First-principles data

GaMgCaSr (F-43m) / SevenNet-0 (machine-learned potential) / lowest optical phonon frequency at Γ (imaginary shown as negative): 35.10 1/cm
3C-GeC / DFT (PBEsol) / mean atomic volume: 12 Å3/atom
TiZnN₂ (P3m1) / DFT (PBEsol) / low-frequency dielectric constant: 136
Zn₃CdMgSe₅ (Imm2) / r2SCAN meta-GGA / CBM effective mass: 0.14 mₑ